{"compound": "first intermediate in the aqueous oxidation of the Ge-Si bond of GeH(OH)2-SiH3 (a cluster model of SiGe) by H2O2 with HCl", "system": "3 further explicit waters, etchant at 1 mol/L, its parts already together, multistep oxidation; at this point: with the bond whole", "method": "ωB97M-V/SMD//B3LYP-D4", "Wiberg bond order between the central Ge and the leaving Si": 0.45, "intrinsic atomic orbital (IAO) charge on the Ge center [e]": 0.67, "IAO-derived partial atomic charge on the Si being displaced [e]": 0.81}
{"compound": "first intermediate in the aqueous oxidation of the Ge-Si bond of GeH2(SiH3)-SiH3 (a cluster model of SiGe) by HO2⁻", "system": "4 further explicit waters, etchant at 1 mol/L, multistep oxidation; at this point: with the bond whole", "method": "ωB97M-V/SMD//B3LYP-D4", "Wiberg bond order between the central Ge and the leaving Si": 0.90, "intrinsic atomic orbital (IAO) charge on the Ge center [e]": -0.01, "IAO-derived partial atomic charge on the Si being displaced [e]": 0.58}
{"compound": "second transition state in the aqueous oxidation of the Ge-Si bond of GeH3-SiH3 (a cluster model of SiGe) by H2O2 with NH3", "system": "3 further explicit waters, etchant at 1 mol/L, its parts already together, multistep oxidation; at this point: Ge-O forms, Ge-Si breaks, O-O breaks and H transfer", "method": "ωB97M-V/SMD//B3LYP-D4", "Wiberg bond order between the central Ge and the leaving Si": 0.61, "intrinsic atomic orbital (IAO) charge on the Ge center [e]": 0.05, "IAO-derived partial atomic charge on the Si being displaced [e]": 0.74, "Wiberg bond order of the Ge–O bond being formed": 0.13}